CuCaAsN (P4/nmm) | HSE03 | theoretical energy band gap 0.00 eV
BaMgCu (P4/nmm) | DFT-r2SCAN | lattice parameter a 4.399 Å | lattice parameter c 9.407 Å | density 4.108 g/cm3 | avg. NN distance rNN 2.959 Å | mean interatomic distance between copper and its 4 nearest neighbouring atoms 2.736 Å
Co₄AsP₃SeS₃ (R3) | DFT-PBEsol (remark: doubtful) | electron effective mass 2.74 m_0
AuK₃CsCl₃ (Pm3̄m) | DFT-r2SCAN (remark: without LO-TO splitting) | ω_max(Γ) 161 1/cm